{"compound": "Be₂SnGeAs₄", "space_group": "I4̄", "system": "electrons", "method": "HSE06 + spin-orbit coupling", "(S²σ/τ)_max at T = 300 K subject to abs(S) ≥ 100 μV/K [×10¹⁰ W/(m K² s)]": 9.1, "(S²σ/τ)_max at T = 600 K subject to abs(S) ≥ 100 μV/K [×10¹⁰ W/(m K² s)]": 36}
{"compound": "half-Heusler TiCoSb", "space_group": "F-43m", "system": "holes", "method": "r2SCAN + spin-orbit coupling", "remark": "The undoped crystal's own electrons and holes change the coefficient by 10 μV/K or more up to 10¹⁸ per cm³ at 900 K, and the second set's often at heavier doping and lower temperature too. Those values hang on the gap, and on giving electrons and holes the same relaxation time. HSE06 gives these bands a gap of 1.40 eV", "maximum PF/τ at 300 K [×10¹⁰ W/(m K² s)]": 48, "maximum PF/τ at 600 K [×10¹⁰ W/(m K² s)]": 110, "maximum PF/τ at 900 K [×10¹⁰ W/(m K² s)]": 130}